Crystal & Space group & System & Method & Strain energy [meV per atom] & Mean in-plane stress σ$_{∥}$ (positive = tensile) [GPa] \\
\hline
monoclinic MgSnO$_{3}$ (magnesium metastannate) & P2$_{1}$/m & +3% biaxial strain parallel to (001) & MACE-MPA-0+D3(BJ) (machine-learned potential) & 10.64 & 4.057 \\
tetragonal CuAlSe$_{2}$ (copper aluminium diselenide) & P4$_{2}$/m & +0.75% biaxial strain parallel to (001) & GGA-PBEsol & 0.260 & 0.216 \\